{"formula": "ScSi (010) on top of Bi2S3 (100)", "xc": "r²SCAN+rVV10", "remark": "this method failed a lab check: work of separation", "work of separation [J/m²]": 1.45}
{"formula": "Pd (111) on top of Ba2ZnSb2 (010)", "xc": "r²SCAN+rVV10", "remark": "this method failed a lab check: work of separation", "work of separation [J/m²]": 2.05}
{"formula": "P-6m2 TaN(10-10) on I4/m Nb5Se4(110)", "xc": "r²SCAN+rVV10", "work of separation [J/m²]": 1.14, "shortest distance across [Å]": 2.22, "contact potential [eV]": 1.82}
{"formula": "Zr5Te4 (110) on top of AlAs (110)", "xc": "r²SCAN+rVV10", "remark": "this method failed a lab check: work of separation", "work of separation [J/m²]": 0.62}